## initially clean Si(100)-p(2×2) buckled-dimer surface with Cl at a coverage of 10.2 × 10¹⁴ cm⁻², one impact of a neutral 35 eV Ar atom, incident along the surface normal, on a trajectory passing 1.55 Å from the Cl atom 0.7 Å below the top and 1.81 Å from the Cl atom 1.9 Å below the top, substrate at 0 K
PBEsol on r2SCAN geometries results
remark: not checked against measurements; a longer run might end differently; one trajectory, not a mean
E_final − E_initial (relaxed slab + outgoing species at rest vs. untouched slab + free projectile): 3.52 eV

## hydroxylated monoclinic HfO2(-111), with 2.3 terminal OH, 2.3 bridging OH and 2.3 H2O per nm², one impact of a neutral 50 eV Ar atom, incident along the normal, aimed at a point 0.1 Å from the highest Hf atom, on a line that passes 1.78 Å from O 1.0 Å below the top and 0.10 Å from Hf 2.1 Å below the top, slab at 0 K
DFT-r2SCAN results
remark: not checked against measurements; the pseudopotentials make the closest collision's repulsion too high; one trajectory, not a mean; too near zero to tell its sign
E_final − E_initial (relaxed slab + outgoing species at rest vs. untouched slab + free projectile): 0.09 eV